Calculated properties

| formula | space group | system | functional | remark | result |
|---|---|---|---|---|---|
| Ga₂BaSe₄ | Cccm | - | DFT-PBE | - | V/N 30 Å³ per atom |
| Cr₃AlS₆ | Imm2 | - | DFT-r2SCAN | the magnetic order is undecided | highest magnetic moment on any atom 2.74 Bohr magnetons; spontaneous magnetization 0.19 T; energy change from FM to the most stable non-FM ordering -4 meV per magnetic atom |
| RuTiPbNaO₆ | Cm | - | r2SCAN+rVV10 | - | highest magnetic moment on any atom 1.39 Bohr magnetons; spontaneous magnetization 0.00 T; energy change from FM to the most stable non-FM ordering -116.1 meV per magnetic atom |
| Sc5Pt8Al3 | Pm-3m | - | DFT-PBE | - | density ρ 11.55 g/cm^3; decomposition energy ΔEd (compound minus competing phases) 27 meV/atom; crystal binding energy relative to isolated atoms 5.82 eV atom⁻¹; total DOS at the Fermi energy 0.49 per eV per atom |
| CrInF₅ | P-1 | - | r2SCAN+U+rVV10 | - | density ρ 4.33 g/cm^3; decomposition energy ΔEd (compound minus competing phases) 89 meV/atom |
| Al₃CaLiN₄ | I4₁/a | - | DFT-HSE06 | - | calculated VBM–CBM gap 4.3 eV |
| caesium bromide | Cmcm | - | HSEsol | - | magnetic moment 0.0 μB per atom |
| Os₂SiO₁₂P₂ | C2/c | - | DFT-r2SCAN | - | heat of formation -1.9 eV atom⁻¹ |
| ZnLi₂Ge₃ | P3m1 | - | DFT-r2SCAN | - | K0 59 GPa |
| Mn₂SrO₄ | Ama2 | - | r2SCAN+rVV10 | - | magnetic moment 0.0 μB per atom |
| GdZn | Pm-3m | - | DFT-PBE | - | K0 54 GPa |
| P₂Se₂S | Cmc2₁ | - | vdW-DF3-opt2 | - | V/N 25 Å³ per atom |
| V₂FeSe₄ | I4₁md | transition: Curie | r2SCAN linear response, mean field | - | Curie temperature TC in the mean-field approximation (linear-response method) 429 K |
| ZnMg₂P₂ | Pbcn | - | DFT-r2SCAN | - | V/N 19 Å³ per atom |
| WBr₂Cl | Fddd | - | r2SCAN+U | - | highest magnetic moment on any atom 1.96 Bohr magnetons; spontaneous magnetization 0.00 T; energy change from FM to the most stable non-FM ordering -5 meV per magnetic atom |
| GaLaN₂ | I-42d | - | DFT-r2SCAN | - | density ρ 6.77 g/cm^3; decomposition energy ΔEd (compound minus competing phases) 146 meV/atom; crystal binding energy relative to isolated atoms 5.05 eV atom⁻¹ |
| bismuth(III) chloride | P2₁/m | - | r2SCAN+D4 | - | sliding barrier ΔE_slide 4.57 meV/Å^2 |
| RbNi4O8 | C2/m | - | r2SCAN+rVV10 | - | heat of formation -1.2 eV atom⁻¹ |
| SrBiF5 | C2/c | - | DFT-PBE | - | heat of formation -3.1 eV atom⁻¹ |
| InBaLiP₂ | I-4m2 | - | HSEsol | - | magnetic moment 0.0 μB per atom |
| Be₂NaK₃F₈ | P-3m1 | - | G0W0 from r2SCAN | - | minimum over k of Ec(k) − Ev(k) in r2SCAN-based G0W0 12.24 eV; lowest direct bandgap relative to the fundamental bandgap (one-shot GW from r2SCAN) 0.07 eV |
| spinel CoNi₂O₄ | Fd-3m | - | DFT-r2SCAN | - | V/N 10 Å³ per atom |
| SnP2Se3S3 | R3 | - | HSE06+D3 | - | calculated direct gap Eg^dir 1.75 eV; density ρ 4.11 g/cm^3; decomposition energy ΔEd (compound minus competing phases) 9 meV/atom |
| SmLiAs | P4/nmm | - | DFT-PBE | - | density ρ 6.23 g/cm^3; total DOS at the Fermi energy 0.49 per eV per atom |